First-principles data

Formula & Symmetry & Case & Functional & Remark & Result \\
\hline
gas-phase electron-impact dissociative ionization GeH$_2$Cl + e⁻ → GeH$_2$⁺ (weakly bound complex) + Cl + 2e⁻ & - & - & r2SCAN-D4//ωB97X-D3(BJ) & not checked against measurements & thermochemical reaction threshold ΔE(0 K) 12.17 eV \\
breaking of the Si-O bond in a cluster model of SiO$_2$, Si(OSiH$_3$)$_2$(OCH$_3$)-OSiH$_3$, on reaction with F⁻ in the aqueous phase & - & extra explicit waters: 3, etchant: 1 M, mechanism: associative & PBE0-D3(BJ)/SMD//B3LYP-D4 & this method missed its lab check; in ωB97M-V/SMD it lies below a neighboring minimum, so is no barrier from that side & Gibbs free energy of the first transition state (Si-F bond formation) relative to the separated reactants at 25 °C 50.7 kJ mol⁻¹ \\
free-standing (001) slab of monoclinic (P21/c) Hf$_{0.5}$Zr$_{0.5}$O$_2$ with 6 cation layers & - & alternating Hf and Zr planes, 2 H$_2$O adsorbed per 27 Å² cell on each surface & PBEsol on r2SCAN+rVV10 geometries & the same calculation in r2SCAN+rVV10 missed its lab check & specific surface energy (mean of both faces, relative to the crystal and free H2O at 0 K) -0.14 J/m2; binding energy per adsorbed H$_2$O relative to the pristine film (negative for favorable binding) -1.461 eV \\
wurtzite GaN & P63mc & Sn on Ga's site, charge +1, atom: Ga with 4 N at 1.93 to 1.97 Å, 3.2 Å from the defect & HSE06 ΔSCF on r2SCAN geometries & such values missed their lab check, which had only other elements & Ga 2p XPS chemical shift relative to the defect-free host 0.46 eV \\